Computed values

1. Im-3m Nb(110)/Ia-3 Lu2O3(110) contact: r2SCAN+rVV10 with HSE06 band edges (remark: this method failed a lab check: a barrier's change between two metals on one substrate) n-type Schottky barrier height 1.42 eV, p-type Schottky barrier height 4.30 eV
2. crystalline Lu gate electrode on ZrO2, with 2 interfacial O atoms per nm²: r2SCAN (remark: a learned potential made the glass; this method failed its lab check) WF_eff 3.596 eV
3. Pd(001) on ZrN(110) (rock salt structure): r2SCAN+rVV10 vertical distance across the interface 1.98 Å
4. MgSiN2(100)–Tl(0001) interface: r2SCAN+rVV10 with HSE06 band edges n-type Schottky barrier height 3.19 eV
5. R-3m CaCN2(01-12) on top of P63/mmc BN(0001): r2SCAN+rVV10 with HSE06 band edges VBM of CaCN2 relative to BN 1.49 eV, CBM of CaCN2 relative to BN 0.83 eV
6. film of NbS on β-Ga2O3(100): r2SCAN with HSE06 band edges (remark: this method failed its lab check) n-type Schottky barrier height 1.05 eV, p-type Schottky barrier height 3.13 eV
7. ZrSi on GaP(001): r2SCAN interfacial energy 0.84 J m⁻²
8. film of I4/m Nb5Te4(110) on I-42d AgGaTe2(110): r2SCAN+rVV10 shortest distance across the interface 2.77 Å, interface dipole -1.09 eV
9. I-42d AgInS2(101) on I-42d ZnSnP2(101), fit 2: r2SCAN+rVV10 ideal work of separation 1.12 J m⁻², minimum film–substrate interatomic distance 2.25 Å, interface dipole 0.68 eV
10. Cu2WS4/GaGeTe bilayer: r2SCAN+rVV10 with HSE06 band edges CBM of Cu2WS4 relative to GaGeTe -0.069 eV
11. film of TaAl3 on Ga2AsSb(110): r2SCAN with HSE06 band edges (remark: this method failed its lab check) n-type Schottky barrier height 0.15 eV, p-type Schottky barrier height 0.26 eV
12. Al0.6Si0.4O1.7/Ge heterojunction: r2SCAN (remark: a learned potential made the glass; this method failed its lab check) density ρ of the insulating film 2.423 g/cm^3, gate dielectric optical permittivity ε_opt 2.313